| Formula | Case | Method | Remark | Result |
|---|---|---|---|---|
| amorphous InGaZnO4 cooled from the melt at 270 K/ps | O atom (bonded to 2 In and 1 Ga; 2.68 Å from the defect) at interstitial H (charge -1; as a hydroxyl; nearest metals Ga at 2.5 Å, In at 2.7 Å, Zn at 3.0 Å, In at 3.4 Å and In at 3.5 Å) | DFT-r2SCAN | not checked against measurements; a learned potential made the glass; it may ionize in a larger cell; metals trap two of the electrons, and in HSE06 such forms are almost never as stable as charge +1; without the cell's charged background, about 0.2 eV higher per unit of positive charge; with the core hole its sign may differ | initial-state O 1s binding-energy shift (relative to its element's mean in the defect-free film) -0.22 eV; initial-state O 1s binding-energy shift (relative to the same atom without the defect) -0.02 eV |
| amorphous ternary oxide containing indium and zinc in a mole ratio of 1 to 3 | O atom (bonded to 1 In and 3 Zn; to 1 In and 4 Zn without the defect; 2.61 Å from the defect) at an O vacancy (charge +2; the missing O was bonded to 1 In and 4 Zn; nearest metals Zn at 2.0 Å, Zn at 2.0 Å, In at 2.3 Å, Zn at 2.8 Å and Zn at 2.9 Å) | DFT-r2SCAN | not checked against measurements; a learned potential made the glass; without the cell's charged background, about 0.2 eV higher per unit of positive charge; with the core hole its sign may differ | initial-state O 1s binding-energy shift (relative to its element's mean in the defect-free film) 0.04 eV; initial-state O 1s binding-energy shift (relative to the same atom without the defect) -0.05 eV |
| amorphous In2O3 | O atom (bonded to 4 In; to 3 In without the defect; 2.68 Å from the defect) at interstitial H (charge -1; as a hydroxyl; nearest metals In at 2.4 Å, In at 2.5 Å, In at 2.6 Å, In at 2.8 Å and In at 3.1 Å) | DFT-r2SCAN | not checked against measurements; a learned potential made the glass; the structure isn't a minimum in HSE06; metals trap two of the electrons, and in HSE06 such forms are almost never as stable as charge +1; includes a lasting rearrangement of the glass; without the cell's charged background, about 0.2 eV higher per unit of positive charge; with the core hole its sign may differ | initial-state O 1s binding-energy shift (relative to its element's mean in the defect-free film) -0.11 eV; initial-state O 1s binding-energy shift (relative to the same atom without the defect) 0.04 eV |
| amorphous In-Ga-Zn oxide (In:Ga:Zn = 3:2:1) | O atom (bonded to 2 In, 1 Ga and 1 Zn; 3.03 Å from the defect) at interstitial H (charge -1; as H on metal; nearest metals In at 1.9 Å, In at 2.0 Å, Ga at 2.8 Å, Ga at 3.0 Å and In at 3.5 Å) | DFT-r2SCAN | not checked against measurements; a learned potential made the glass; the structure isn't a minimum in HSE06; usually not the lowest form at this charge; without the cell's charged background, about 0.2 eV higher per unit of positive charge; with the core hole its sign may differ | initial-state O 1s binding-energy shift (relative to its element's mean in the defect-free film) 0.19 eV; initial-state O 1s binding-energy shift (relative to the same atom without the defect) 0.03 eV |
| amorphous In-Ga-Zn oxide (In:Ga:Zn = 1:1:4) | O atom (bonded to 4 Zn; 2.82 Å from the defect) at an O vacancy holding one H (charge -1; as H on metal; the missing O was bonded to 4 Zn; nearest metals Zn at 1.1 Å, Zn at 1.6 Å, Zn at 2.2 Å, Zn at 3.2 Å and Zn at 3.3 Å) | DFT-r2SCAN | not checked against measurements; a learned potential made the glass; metals trap two of the electrons, and in HSE06 such forms are almost never as stable as charge +1; includes a lasting rearrangement of the glass; without the cell's charged background, about 0.2 eV higher per unit of positive charge; with the core hole its sign may differ | initial-state O 1s binding-energy shift (relative to its element's mean in the defect-free film) -0.24 eV; initial-state O 1s binding-energy shift (relative to the same atom without the defect) -0.28 eV |
| amorphous ternary oxide containing indium and gallium in a mole ratio of 3 to 1 | O atom (bonded to 3 In and 1 Ga; 3.70 Å from the defect) at interstitial H (charge -1; as H on metal; nearest metals In at 1.8 Å, In at 1.9 Å, Ga at 2.8 Å, Ga at 3.2 Å and In at 3.5 Å) | DFT-r2SCAN | not checked against measurements; a learned potential made the glass; usually not the lowest form at this charge; without the cell's charged background, about 0.2 eV higher per unit of positive charge; with the core hole its sign may differ | initial-state O 1s binding-energy shift (relative to its element's mean in the defect-free film) 0.12 eV; initial-state O 1s binding-energy shift (relative to the same atom without the defect) -0.11 eV |
| amorphous In-Ga-Zn oxide (In:Ga:Zn = 5:1:3) | O atom (bonded to 1 In, 1 Ga and 2 Zn; 3.16 Å from the defect) at interstitial H (charge -1; as a hydroxyl; nearest metals Zn at 2.7 Å, In at 2.8 Å, In at 2.8 Å, In at 2.8 Å and Zn at 2.9 Å) | DFT-r2SCAN | not checked against measurements; a learned potential made the glass; it may ionize in a larger cell; metals trap two of the electrons, and in HSE06 such forms are almost never as stable as charge +1; includes a lasting rearrangement of the glass; without the cell's charged background, about 0.2 eV higher per unit of positive charge; with the core hole its sign may differ | initial-state O 1s binding-energy shift (relative to its element's mean in the defect-free film) 0.54 eV; initial-state O 1s binding-energy shift (relative to the same atom without the defect) 0.37 eV |
| amorphous ternary oxide containing indium and gallium in a mole ratio of 1 to 1 | O atom (bonded to 2 In and 2 Ga; 2.60 Å from the defect) at interstitial H (charge -1; as H on metal; nearest metals Ga at 1.6 Å, In at 1.8 Å, Ga at 3.3 Å, In at 3.3 Å and In at 3.5 Å) | DFT-r2SCAN | not checked against measurements; a learned potential made the glass; usually not the lowest form at this charge; includes a lasting rearrangement of the glass; without the cell's charged background, about 0.2 eV higher per unit of positive charge; with the core hole its sign may differ | initial-state O 1s binding-energy shift (relative to its element's mean in the defect-free film) 0.01 eV; initial-state O 1s binding-energy shift (relative to the same atom without the defect) 0.08 eV |
| amorphous In-Ga-Zn-O (In:Ga:Zn = 3:1:2) | O atom (bonded to 2 In and 1 Ga; 2.61 Å from the defect) at an O vacancy holding one H (charge +1; as H on metal; the missing O was bonded to 4 In; nearest metals In at 2.1 Å, In at 2.3 Å, In at 2.3 Å, In at 2.5 Å and Ga at 3.5 Å) | DFT-r2SCAN | not checked against measurements; a learned potential made the glass; without the cell's charged background, about 0.2 eV higher per unit of positive charge; with the core hole its sign may differ | initial-state O 1s binding-energy shift (relative to its element's mean in the defect-free film) 0.48 eV; initial-state O 1s binding-energy shift (relative to the same atom without the defect) 0.43 eV |
| amorphous In-Ga-Zn-O (In:Ga:Zn = 2:3:1) | O atom (bonded to 1 In and 2 Ga; 2.62 Å from the defect) at an O vacancy holding one H (charge +1; as H on metal; the missing O was bonded to 1 In and 2 Ga; nearest metals Ga at 1.7 Å, In at 2.0 Å, Ga at 2.8 Å, Ga at 2.9 Å and Ga at 3.3 Å) | DFT-r2SCAN | not checked against measurements; a learned potential made the glass; without the cell's charged background, about 0.2 eV higher per unit of positive charge; with the core hole its sign may differ | initial-state O 1s binding-energy shift (relative to its element's mean in the defect-free film) 0.29 eV; initial-state O 1s binding-energy shift (relative to the same atom without the defect) 0.23 eV |
| amorphous In-Ga-Zn oxide (In:Ga:Zn = 1:2:1) | O atom (bonded to 1 In, 2 Ga and 1 Zn; 3.19 Å from the defect) at an O vacancy holding one H (charge +1; as H on metal; the missing O was bonded to 1 Ga and 3 Zn; nearest metals Zn at 1.7 Å, Zn at 1.9 Å, Zn at 2.1 Å, Ga at 2.7 Å and In at 3.5 Å) | DFT-r2SCAN | not checked against measurements; a learned potential made the glass; without the cell's charged background, about 0.2 eV higher per unit of positive charge; with the core hole its sign may differ | initial-state O 1s binding-energy shift (relative to its element's mean in the defect-free film) 0.22 eV; initial-state O 1s binding-energy shift (relative to the same atom without the defect) 0.11 eV |
| amorphous In-Ga-Zn-O (In:Ga:Zn = 4:2:3) | O atom (bonded to 3 In and 1 Zn; 3.41 Å from the defect) at an O vacancy holding two H (charge 0; as two H on metals; the missing O was bonded to 4 In; nearest metals In at 2.1 Å, In at 2.2 Å, In at 2.6 Å, In at 2.6 Å and In at 3.3 Å) | DFT-r2SCAN | not checked against measurements; a learned potential made the glass; with the core hole its sign may differ | initial-state O 1s binding-energy shift (relative to its element's mean in the defect-free film) -0.07 eV; initial-state O 1s binding-energy shift (relative to the same atom without the defect) 0.20 eV |
| amorphous In-Ga-Zn-O (In:Ga:Zn = 3:1:1) | O atom (neighbours Zn at 1.99 Å (which has 4 O), In at 2.14 Å (6 O), In at 2.23 Å (6 O), In at 2.35 Å (6 O)), non-defective cell, melt-quench realization 2 | DFT-r2SCAN | not checked against measurements; a learned potential made the glass | initial-state O 1s binding-energy shift (relative to its element's mean in the defect-free film) -0.41 eV |
| amorphous In-Ga-Zn-O (In:Ga:Zn = 10:1:1) | O atom (bonded to 3 In; 3.78 Å from the defect) at an O vacancy (charge +2; the missing O was bonded to 3 In; nearest metals In at 2.4 Å, In at 2.6 Å, In at 2.9 Å, In at 2.9 Å and Zn at 3.2 Å) | DFT-r2SCAN | not checked against measurements; a learned potential made the glass; without the cell's charged background, about 0.2 eV higher per unit of positive charge; with the core hole its sign may differ | initial-state O 1s binding-energy shift (relative to its element's mean in the defect-free film) -0.30 eV; initial-state O 1s binding-energy shift (relative to the same atom without the defect) -0.18 eV |
| amorphous In-Ga-Zn-O (In:Ga:Zn = 1:3:2) | O atom (neighbours Zn at 1.97 Å (which has 4 O), In at 2.06 Å (4 O), In at 2.08 Å (5 O); 2.55 Å from the defect) at interstitial H (charge -1; as H on metal; nearest metals Ga at 1.5 Å, Zn at 2.5 Å, In at 2.5 Å, Ga at 3.0 Å and Zn at 3.4 Å) | DFT-r2SCAN | not checked against measurements; a learned potential made the glass; usually not the lowest form at this charge; without the cell's charged background, about 0.2 eV higher per unit of positive charge; with the core hole its sign may differ | initial-state O 1s binding-energy shift (relative to its element's mean in the defect-free film) -0.76 eV; initial-state O 1s binding-energy shift (relative to the same atom without the defect) -1.14 eV |
| amorphous ternary oxide containing indium and zinc in a mole ratio of 1 to 5 | O atom (bonded to 1 In and 3 Zn; 3.12 Å from the defect) at an O vacancy holding one H (charge +1; as H on metal; the missing O was bonded to 4 Zn; nearest metals Zn at 1.8 Å, Zn at 1.8 Å, Zn at 2.4 Å, Zn at 2.9 Å and Zn at 3.1 Å) | DFT-r2SCAN | not checked against measurements; a learned potential made the glass; without the cell's charged background, about 0.2 eV higher per unit of positive charge; with the core hole its sign may differ | initial-state O 1s binding-energy shift (relative to its element's mean in the defect-free film) -0.35 eV; initial-state O 1s binding-energy shift (relative to the same atom without the defect) -0.19 eV |
| amorphous In-Ga-Zn-O (In:Ga:Zn = 2:1:1) | O atom (bonded to 3 In and 1 Ga; 3.92 Å from the defect) at interstitial H (charge -1; as H on metal; nearest metals Zn at 1.6 Å, Ga at 1.8 Å, In at 3.0 Å, In at 3.2 Å and Zn at 3.3 Å) | DFT-r2SCAN | not checked against measurements; a learned potential made the glass; usually not the lowest form at this charge; without the cell's charged background, about 0.2 eV higher per unit of positive charge; with the core hole its sign may differ | initial-state O 1s binding-energy shift (relative to its element's mean in the defect-free film) 0.03 eV; initial-state O 1s binding-energy shift (relative to the same atom without the defect) -0.38 eV |
| amorphous In-Ga-Zn-O (In:Ga:Zn = 5:1:6) | O atom (bonded to 1 Ga and 3 Zn; to 3 Zn without the defect; 2.78 Å from the defect) at interstitial H (charge -1; as H on metal; nearest metals Zn at 1.7 Å, In at 2.0 Å, In at 2.6 Å, Zn at 3.0 Å and Ga at 3.1 Å) | DFT-r2SCAN | not checked against measurements; a learned potential made the glass; usually not the lowest form at this charge; without the cell's charged background, about 0.2 eV higher per unit of positive charge; with the core hole its sign may differ | initial-state O 1s binding-energy shift (relative to its element's mean in the defect-free film) -0.29 eV; initial-state O 1s binding-energy shift (relative to the same atom without the defect) 0.43 eV |
| amorphous In-Ga-Zn-O (In:Ga:Zn = 4:1:1) | O atom (bonded to 3 In; 2.99 Å from the defect) at an O vacancy holding one H (charge -1; as H on metal; the missing O was bonded to 2 In and 1 Ga; nearest metals In at 1.7 Å, In at 1.8 Å, In at 2.1 Å, In at 3.0 Å and In at 3.6 Å) | DFT-r2SCAN | not checked against measurements; a learned potential made the glass; it may ionize in a larger cell; metals trap two of the electrons, and in HSE06 such forms are almost never as stable as charge +1; without the cell's charged background, about 0.2 eV higher per unit of positive charge; with the core hole its sign may differ | initial-state O 1s binding-energy shift (relative to its element's mean in the defect-free film) -0.51 eV; initial-state O 1s binding-energy shift (relative to the same atom without the defect) -0.04 eV |
| amorphous In-Ga-Zn oxide (In:Ga:Zn = 1:4:1) | O atom (bonded to 2 Ga and 1 Zn; 3.36 Å from the defect) at an O vacancy holding one H (charge -1; as H on metal; the missing O was bonded to 3 Ga; nearest metals Ga at 1.8 Å, Ga at 2.0 Å, Ga at 2.3 Å, In at 2.8 Å and Ga at 2.9 Å) | DFT-r2SCAN | not checked against measurements; a learned potential made the glass; metals trap two of the electrons, and in HSE06 such forms are almost never as stable as charge +1; includes a lasting rearrangement of the glass; without the cell's charged background, about 0.2 eV higher per unit of positive charge; with the core hole its sign may differ | initial-state O 1s binding-energy shift (relative to its element's mean in the defect-free film) -0.57 eV; initial-state O 1s binding-energy shift (relative to the same atom without the defect) -0.53 eV |
| amorphous In-Ga-Zn-O (In:Ga:Zn = 2:1:2) | O atom (bonded to 1 In, 1 Ga and 1 Zn; 2.77 Å from the defect) at interstitial H (charge -1; as a hydroxyl; nearest metals Zn at 2.3 Å, In at 2.5 Å, Zn at 2.5 Å, In at 2.6 Å and Ga at 2.7 Å) | DFT-r2SCAN | not checked against measurements; a learned potential made the glass; it may ionize in a larger cell; metals trap two of the electrons, and in HSE06 such forms are almost never as stable as charge +1; includes a lasting rearrangement of the glass; without the cell's charged background, about 0.2 eV higher per unit of positive charge; with the core hole its sign may differ | initial-state O 1s binding-energy shift (relative to its element's mean in the defect-free film) 0.26 eV; initial-state O 1s binding-energy shift (relative to the same atom without the defect) 0.41 eV |
| amorphous In-Ga-Zn-O (In:Ga:Zn = 1:1:2) | O atom (bonded to 2 Ga and 1 Zn; 3.23 Å from the defect) at interstitial H (charge +1; as a hydroxyl; nearest metals Ga at 2.5 Å, Zn at 2.6 Å, Zn at 2.6 Å, Ga at 2.7 Å and In at 2.7 Å) | DFT-r2SCAN | not checked against measurements; a learned potential made the glass; without the cell's charged background, about 0.2 eV higher per unit of positive charge; with the core hole its sign may differ | initial-state O 1s binding-energy shift (relative to its element's mean in the defect-free film) 0.07 eV; initial-state O 1s binding-energy shift (relative to the same atom without the defect) -0.06 eV |
| am-Ga2O3 | O atom (bonded to 3 Ga; 2.63 Å from the defect) at an O vacancy holding one H (charge -1; as H on metal; the missing O was bonded to 3 Ga; nearest metals Ga at 1.7 Å, Ga at 1.9 Å, Ga at 2.2 Å, Ga at 2.7 Å and Ga at 3.2 Å) | DFT-r2SCAN | not checked against measurements; a learned potential made the glass; metals trap two of the electrons, and in HSE06 such forms are almost never as stable as charge +1; without the cell's charged background, about 0.2 eV higher per unit of positive charge; with the core hole its sign may differ | initial-state O 1s binding-energy shift (relative to its element's mean in the defect-free film) -0.21 eV; initial-state O 1s binding-energy shift (relative to the same atom without the defect) -0.30 eV |
| amorphous ternary oxide containing indium and gallium in a mole ratio of 2 to 1 | O atom (of a hydroxyl; neighbours In at 2.11 Å (which has 5 O), In at 2.25 Å (5 O), In at 2.31 Å (6 O); H at 0.989 Å; 0.99 Å from the defect) at interstitial H (charge +1; as a hydroxyl; nearest metals In at 2.5 Å, In at 2.6 Å, Ga at 2.6 Å, In at 2.6 Å and In at 2.7 Å) | DFT-r2SCAN | not checked against measurements; a learned potential made the glass; without the cell's charged background, about 0.2 eV higher per unit of positive charge; with the core hole its sign may differ | initial-state O 1s binding-energy shift (relative to its element's mean in the defect-free film) 1.32 eV; initial-state O 1s binding-energy shift (relative to the same atom without the defect) 1.77 eV |